First-principles data

r2SCAN+rVV10 predicts that Cr2Cu2As3O [P4/nmm, #129] has a calculated band gap of 0.00 eV.

r2SCAN+U predicts that Li2FeP2O7 [P21, #4] has an effective mass of holes at 4° to the a-axis of 46 m_e.